Calculated properties

Task: estimate the EAM (force field) result for Pd2Co3Pt2Ni [I-4m2].
Answer: minimum optical phonon frequency ω_min at the Γ point (imaginary modes negative) 91.44 cm-1

Task: estimate the r²SCAN result for hexagonal diamond Si.
Answer: minimum optical phonon frequency ω_min at the Γ point (imaginary modes negative) 109.5 cm-1

Task: estimate the PET-MAD-S 1.6 (machine-learned potential) result for NaMg2Zn2Bi3 [R-3m].
Answer: minimum optical phonon frequency ω_min at the Γ point (imaginary modes negative) 30.28 cm-1

Task: estimate the HSE06+D3(BJ) result for C32H22Br2O2 [P-1].
Answer: minimum optical phonon frequency ω_min at the Γ point (imaginary modes negative) 20.08 cm-1

Q: What does r2SCAN+D3(BJ) give for CSe2 [P42/mnm] (at 0.5 GPa)?
A: The minimum optical phonon frequency ω_min at the Γ point (imaginary modes negative) is 38.02 cm-1.

Task: estimate the PBEsol result for Sr2AuIn [Amm2].
Answer: minimum optical phonon frequency ω_min at the Γ point (imaginary modes negative) 60.71 cm-1

Task: estimate the PBEsol result for TaZn [P4/nmm].
Answer: minimum optical phonon frequency ω_min at the Γ point (imaginary modes negative) 120.2 cm-1

Task: estimate the HSE06 result for Rh3CuAl4 [P4/mmm].
Answer: minimum optical phonon frequency ω_min at the Γ point (imaginary modes negative) 93.01 cm-1